clean α-Al2O3(0001), surface Al atom (bonded to 3 O, and to C of the adsorbate; 0.4 Å above the adsorbate-free surface's top heavy atom; one of 2 alike) beside intact adsorbed AlMe2Cl, coverage 0.73 × 10¹⁴ cm⁻²
functional: r2SCAN ΔSCF on r2SCAN+rVV10 geometries
remark: its lab check passed, but had no case like this
core-level Al 2p3/2 binding-energy shift (relative to the substrate's own line): 0.24 eV
initial-state part of the Al 2p3/2 shift (relative to the substrate's own line): -0.01 eV
final-state (screening) part of the Al 2p3/2 shift (relative to the substrate's own line): 0.25 eV

bare NiAl (110) substrate, surface Al atom (bonded to 6 Ni and 2 Al, and to 2 F of the adsorbate; 0.3 Å above the adsorbate-free surface's top heavy atom) beside reacted F2 (split into 2 × F (on Al)), coverage 1.08 × 10¹⁴ cm⁻²
functional: PBEsol ΔSCF on r2SCAN+rVV10 geometries
remark: its lab check passed, but had no case like this; other products may be lower
core-level Al 2p3/2 binding-energy shift (relative to the substrate's own line): 1.10 eV

(0001) surface of AlN with three fluorine atoms for every four outermost aluminum atoms, surface Al atom (bonded to 3 N and F; 1.8 Å below the adsorbate-free surface's top heavy atom) beside reacted AlMe2Cl (split into C2H6Al (on Al and F) and Cl (on Al)), coverage 1.00 × 10¹⁴ cm⁻²
functional: PBEsol ΔSCF on r2SCAN+rVV10 geometries
remark: its lab check passed, but had no case like this; the slab has an unscreened polarization field; the slab's own field lowers the top's lines by roughly 0.55 eV against the substrate's; other products may be lower
core-level Al 2p3/2 binding-energy shift (relative to the substrate's own line): 0.85 eV

bare RuAl (110) substrate, surface Al atom (bonded to 6 Ru and 4 Al, and to Cl of the adsorbate; level with the adsorbate-free surface's top heavy atom) beside reacted BCl3 (split into BCl2 (on Ru) and Cl (on Al and Ru)), coverage 1.00 × 10¹⁴ cm⁻²
functional: RPBE ΔSCF on r2SCAN+rVV10 geometries
remark: its lab check passed, but had no case like this; other products may be lower
core-level Al 2p3/2 binding-energy shift (relative to the substrate's own line): 0.91 eV